DFT results

[GW (G₀W₀@HSE06)] PNBrCl in Cm, 1 + 1 superlattice: calculated band gap = 7.12 eV
[HSE06] tetragonal Ag2ZnGeTe4 in No. 82: calculated band gap = 0.87 eV
[SOGGA] HfZrCdC in Amm2, 1 + 1 superlattice: calculated band gap = 0.00 eV
[r²SCAN] hcp niobium: calculated band gap = 0.00 eV [experimental value: Nb (Im-3m): band gap 0 eV (a metal, no gap)]
[LDA] orthorhombic MnFeCo2Si2 in No. 26, 1:1 superlattice: calculated band gap = 0.00 eV
[BEEF-vdW] orthorhombic Co2AlGaGe2 in No. 26, 1:1 superlattice: calculated band gap = 0.00 eV
[v2-sregTM] orthorhombic CeGdNiZn3 in No. 25, 1:1 superlattice: calculated band gap = 0.00 eV
[PBEsol+DMFT] tetragonal MnVRh2 in No. 123, 2:2 superlattice (remark: not the ground state): calculated band gap = 0.00 eV